Computed values

MgCu₄Bi (space group F4̄3m), Bi-site Sn (SnBi), Sn doping level: 12.5%
functional: r²SCAN+rVV10
density of states within about 0.4 eV of the Fermi level: 0.279 states/eV per atom

L12 Pt₃Ag (space group Pm3̄m), Ag-site Y (YAg), Y doping level: 25%
functional: GGA-PBEsol
density of states within about 0.4 eV of the Fermi level: 0.857 states/eV per atom

TiTaSn₄ (space group I4/mcm), Ta-site Bi (BiTa), 1/4 substitution
functional: rev-vdW-DF2
density of states within about 0.4 eV of the Fermi level: 0.698 states/eV per atom

Y₈Ge₃PS₄ (space group R3̄m), neutral Ge self-interstitial (Geᵢ), calculated in a cell of 32 atoms
functional: TM
density of states within about 0.4 eV of the Fermi level: 0.255 states/eV per atom

BaMgCu₂ (space group P6₃/mmc), Cu-site Ag (AgCu), 1/16 substitution
functional: HSE06
density of states within about 0.4 eV of the Fermi level: 0.446 states/eV per atom

W2RhAl5 (space group P4/mmm), neutral Al vacancy (next to 8 Al and 4 W), 32-atom cell
functional: HSE06
density of states within about 0.4 eV of the Fermi level: 0.516 states/eV per atom

delafossite PdCoO₂ (space group R3̄m), Pd-site Cu (CuPd), 1/7 substitution
functional: GGA-PBEsol
remark: doubtful: the average over energy may be far from the value at the Fermi level itself, and can even change the other way
density of states within about 0.4 eV of the Fermi level: 0.343 states/eV per atom

Pt₈Cu (space group I4/mmm), neutral Pt vacancy defect (VPt) (next to 2 Cu and 10 Pt), calculated in a cell of 27 atoms
functional: GGA-PBEsol
density of states within about 0.4 eV of the Fermi level: 1.299 states/eV per atom

Mg₁₅Si (space group P6̄m2), neutral interstitial N atom (Nᵢ), calculated in a cell of 48 atoms
functional: revTPSS
density of states within about 0.4 eV of the Fermi level: 0.394 states/eV per atom

WCoGe₂Si₂ (space group P4/mmm), neutral Ge vacancy defect (VGe), calculated in a cell of 24 atoms
functional: GGA-PBEsol
density of states within about 0.4 eV of the Fermi level: 0.318 states/eV per atom

Ca2TaPt3Ge4 (space group P-4m2)
functional: r²SCAN-L
density of states within about 0.4 eV of the Fermi level: 0.410 states/eV per atom

LuCu₂O₄ (space group I4₁/a), neutral O vacancy defect (VO), calculated in a cell of 28 atoms
functional: HSE06
density of states within about 0.4 eV of the Fermi level: 0.038 states/eV per atom
spin polarisation near the Fermi level: 15.37 %
net spin moment of the cell: 6 μB
largest spin moment on one atom: 0.714 μB